formula & method & remark & insulator density [g/cm3] & high-frequency dielectric constant of the insulator \\
\hline
Dy$_{0.7}$Hf$_{0.3}$O$_{1.65}$–4H-SiC interface & r2SCAN meta-GGA & a learned potential made the glass & 8.387 & 3.843 \\
Hf$_{0.5}$Si$_{0.5}$O$_{1.22}$N$_{0.52}$–Si interface & r2SCAN meta-GGA & a learned potential made the glass; this method failed its lab check & 6.018 & 3.731 \\
La$_{0.8}$Y$_{0.2}$O$_{1.29}$N$_{0.14}$–GaN interface & r2SCAN meta-GGA & a learned potential made the glass & 5.742 & 4.535 \\
Ge$_{0.8}$Mg$_{0.2}$O$_{1.8}$–GaN interface & r2SCAN meta-GGA & a learned potential made the glass & 3.689 & 2.677 \\
Si$_2$Ta$_2$O$_9$–single-layer MoTe$_2$ interface & r2SCAN meta-GGA & a learned potential made the glass; this method failed its lab check & 4.570 & 2.940 \\
Si$_2$Tb$_2$O$_7$–GaN interface & r2SCAN meta-GGA & a learned potential made the glass & 5.251 & 2.980 \\
Y$_{0.9}$Ge$_{0.1}$O$_{1.55}$–GaN interface & r2SCAN meta-GGA & a learned potential made the glass & 4.911 & 3.689 \\
Hf$_{0.9}$Si$_{0.1}$O$_{1.45}$N$_{0.36}$–SiGe interface & r2SCAN meta-GGA & a learned potential made the glass; this method failed its lab check & 8.621 & 4.450 \\